Computed values

| compound | symmetry | case | theory | remark | result | experiment |
|---|---|---|---|---|---|---|
| pyrochlore calcium pyrotantalate | - | uniaxial strain ∥ [111]: +1.6% | vdW-DF | - | calculated smallest direct gap 2.351 eV | - |
| monoclinic InAlGa₄Sc₂O₁₂ | C2 | - | DFT (r2SCAN) | - | cell volume per atom 11.5 A^3/atom | - |
| aluminium (Al) | - | - | DFT (r2SCAN) | - | DOS within ~0.2 eV of EF 0.352 states/eV per atom; mean carrier speed at the Fermi energy 15.29 10⁵ m/s; Voigt–Reuss–Hill shear modulus 45.39 GPa; Young's modulus (Voigt–Reuss–Hill average) 117.1 GPa; VRH Poisson's ratio 0.290; longitudinal acoustic velocity (polycrystalline average) 7.379 km/s | shear modulus = 26 GPa (typical value), Young's modulus = 71 GPa (face-centered cubic), Poisson's ratio = 0.345 (isotropic), longitudinal speed of sound = 6.4 km/s (plate (bulk) velocity) |
| cubic ZnCdNa₂F₆ | Fm-3m | - | DFT (r2SCAN) | - | cell volume per atom 14.5 A^3/atom | - |
| monoclinic NaScS₂O₈ | C2/m | - | MACE-MPA-0 (machine-learned potential) | - | K0 33 GPa | - |
| monoclinic WMoZrO₈ | Cm | uniaxial strain ∥ [010]: +1.5% | DFT (PBEsol) | doubtful | reciprocal of the direction-averaged inverse hole effective mass 1.938 m_0 | - |
| orthorhombic Ga₂ZnIr₂Co₂Fe | Fmm2 | - | DFT (PBEsol) | - | cell volume per atom 12.4 A^3/atom | - |
| rhombohedral Ga₄In₃P₆As | R3m | - | hybrid DFT (HSE06) | - | calculated smallest direct gap 1.563 eV | - |